Compound; System; Functional; Remark; Result
amorphous Ga-Zn-O with Ga:Zn = 2:1; O atom (bonded to 3 Ga at 1.83 to 1.99 Å), pristine, quenched model 4; DFT (r2SCAN); "such values missed their lab check; a learned potential made the glass"; "¹⁷O quadrupolar coupling constant C_Q 5.58 MHz; asymmetry parameter of the nuclear quadrupole interaction 0.16"
amorphous In-Ga-Zn-O (In:Ga:Zn = 1:1:2); "O atom (bonded to 2 In and 2 Zn; 3.09 Å from the defect) at an O vacancy holding one H (charge -1; as H on metal; the missing O was bonded to 1 In and 3 Zn; nearest metals Zn at 1.7 Å, In at 1.8 Å, Zn at 2.2 Å, Zn at 2.5 Å and Zn at 3.5 Å)"; LAK on r2SCAN geometries; "such values missed their lab check; a learned potential made the glass; it may ionize in a larger cell; metals trap two of the electrons, and in HSE06 such forms are almost never as stable as charge +1"; ¹⁷O quadrupolar coupling constant C_Q -2.55 MHz
amorphous In-Ga-Zn-O (In:Ga:Zn = 5:1:6); "O atom (bonded to 1 In, 1 Ga and 1 Zn; 3.14 Å from the defect) at an O vacancy (charge +2; the missing O was bonded to 2 In and 1 Ga; nearest metals Ga at 1.8 Å, In at 2.4 Å, In at 2.6 Å, Zn at 3.2 Å and In at 3.5 Å)"; LAK on r2SCAN geometries; "such values missed their lab check; a learned potential made the glass"; ¹⁷O quadrupolar coupling constant C_Q 4.14 MHz
amorphous In-Ga-Zn oxide (In:Ga:Zn = 3:1:1); "O atom (bonded to 1 In and 2 Ga; 2.79 Å from the defect) at an O vacancy holding one H (charge +1; as H on metal; the missing O was bonded to 2 In and 1 Ga; nearest metals Ga at 1.8 Å, In at 2.1 Å, In at 2.6 Å, In at 3.2 Å and In at 3.7 Å)"; LAK on r2SCAN geometries; "such values missed their lab check; a learned potential made the glass"; ¹⁷O quadrupolar coupling constant C_Q 3.44 MHz